First-principles data

rev-vdW-DF2 run on EtCpH adsorbed on the Rh(211) surface, EtCpH: 1-ethylcyclopentadiene finished: shortest bond from adsorbate C to surface Rh = 2.14 Å, longest C-C bond length within the adsorbate = 1.53 Å